First-principles data

With PBEsol, we obtain for the (100) facet of tetragonal CaZn$_{3}$Al (I4mm) (4.2 Å film) a work function of 3.59 eV.

Calculations on the (110) facet of tetragonal TaW$_{5}$Mo$_{4}$ (P4/mmm) (4.5 Å film) with BEEF-vdW yield a work function of 4.74 eV.

With HSE06, we obtain for the (100) surface of Pt3Au2Cu4 (C2/m) (8.0 Å film) a work function of 4.75 eV.

Calculations on the (001) facet of monoclinic Pt$_{5}$Ge$_{2}$ (C2/c) (11.1 Å film) with HISS yield a work function of 4.87 eV.

Calculations on the (100) facet of monoclinic Cu$_{7}$Al$_{3}$ (C2/m) (12.8 Å film) with PBEsol yield a work function of 4.30 eV.

With r2SCAN, we obtain for a (110)-oriented film of TiRuRhZn (about 8 Å thick) a work function of 4.53 eV.

With PBEsol, we obtain for the (100) facet of orthorhombic Hf$_{2}$ZrN (Pnna) (11.1 Å film) a work function of 3.30 eV.

Calculations on the (110) surface of Sc2RuZn2 (I4/mmm) (9.1 Å film) with HSE06 yield a work function of 4.04 eV.

Calculations on the (110) facet of orthorhombic Sc$_{2}$HfPd$_{3}$Ge$_{3}$ (Amm2) (5.5 Å film) with HSE06 yield a work function of 3.95 eV.

With PBEsol, we obtain for the (001) facet of monoclinic Ag$_{8}$Cu (C2/m) (10.7 Å film) a work function of 4.38 eV.

Calculations on the (001) facet of tetragonal TaNbC$_{2}$ (I4$_{1}$/amd) (4.4 Å film) with HSE06 (remark: doubtful) yield a work function of 3.12 eV.

With HSE06, we obtain for the (110) surface of CaCuO2 (Cmmm) (18.9 Å film) a work function of 6.26 eV.

With SG4, we obtain for the (010) facet of orthorhombic MgY$_{3}$Ir$_{2}$RhZn$_{2}$ (Amm2) (18.5 Å film) a work function of 2.85 eV.

Calculations on the (110) facet of tetragonal ScHfZnIn (P4mm) (4.5 Å film) with r2SCAN yield a work function of 3.68 eV.

Calculations on the (101) facet of tetragonal Sc$_{2}$BiO$_{2}$ (I4/mmm) (10.5 Å film) with MS-B86bl yield a work function of 2.44 eV.

Calculations on a (0001) film of Pt3Ag2 (about 12 Å thick) with HSE12s (remark: doubtful) yield a work function of 5.84 eV.